DFT results

hydroxylated (001) surface of monoclinic HfO2 with 7.6 bridging OH groups per nm², P atom (bonded to 3 H, and to Hf of the surface) of intact adsorbed PH3, coverage 0.95 × 10¹⁴ cm⁻² by r2SCAN ΔSCF on r2SCAN+rVV10 geometries (remark: its lab check passed, but had no case like this) -> core-level P 2p3/2 binding energy (from the vacuum level of the adsorbate-free surface, calibrated to one measured line) 136.57 eV
clean InP(110) slab, surface P atom (bonded to H and 3 In; 0.4 Å below the adsorbate-free surface's top heavy atom) beside the adsorbed product of the step NH3 → NH2* + H* (NH3 dissociates at a bond to H), coverage 0.68 × 10¹⁴ cm⁻² by PBEsol ΔSCF on r2SCAN+rVV10 geometries (remark: its lab check passed, but had no case like this; the product may have lower forms) -> core-level P 2p3/2 binding energy (from the vacuum level of the adsorbate-free surface, calibrated to one measured line) 134.11 eV, core-level P 2p3/2 binding-energy shift (relative to the substrate's own line) 0.60 eV
bare Co(0001), P atom (bonded to 3 H, and to 2 Co of the surface) of intact adsorbed PH3, coverage 1.19 per nm² by RPBE ΔSCF on r2SCAN+rVV10 geometries (remark: its lab check passed, but had no case like this; at best metastable, as a reacted form is lower) -> core-level P 2p3/2 binding energy (from the Fermi level, calibrated to one measured line) 130.31 eV
amorphous SiO2 surface with OH at an areal density of 4.1 nm⁻², P atom (in ClOP; bonded to O and Cl, and to 2 O of the surface) of the adsorbed product of the step O-H* + O-POCl2* → (O)2POCl* + HCl (earlier: POCl3 binds at O-H and loses Cl as HCl), coverage 0.69 × 10¹⁴ cm⁻² by r2SCAN ΔSCF on r2SCAN+rVV10 geometries (remark: its lab check passed, but had no case like this; one small patch, and a learned potential made the glass; the surface is metastable, as it has a lower form; the product may have lower forms) -> core-level P 2p3/2 binding energy (from the vacuum level of the adsorbate-free surface, calibrated to one measured line) 140.74 eV
bare W(110), P atom (bonded to 3 H, and to W of the surface) of intact adsorbed PH3, coverage 0.88 per nm² by RPBE ΔSCF on r2SCAN+rVV10 geometries (remark: its lab check passed, but had no case like this; at best metastable, as a reacted form is lower) -> core-level P 2p3/2 binding energy (from the Fermi level, calibrated to one measured line) 130.63 eV